r2SCAN predicts that an O atom (bonded to 4 Zn; 2.73 Å from the defect) at an O vacancy holding two H (charge 0; as two H on metals; the missing O was bonded to 1 Ga and 3 Zn; nearest metals Ga at 1.8 Å, Zn at 2.1 Å, Zn at 2.2 Å, Zn at 3.1 Å and Zn at 3.2 Å) in amorphous Ga-Zn-O with Ga:Zn = 1:2 (remark: such values missed their lab check; a learned potential made the glass; includes a lasting rearrangement of the glass) has a ¹⁷O NMR quadrupolar coupling parameter C_Q of -2.41 MHz and an asymmetry parameter η of the electric field gradient tensor of 0.47. r²SCAN+rVV10 gives Ba4Zr3O10 in the Ruddlesden-Popper structure ((001) film at 0% biaxial strain, space group I4/mmm) (remark: not checked against measurements) a CN_eff(Zr) of 6, a Δr_max(Zr) from the ideal site of 0.05 Å and a Δr_max(O) from the ideal site of 0.05 Å.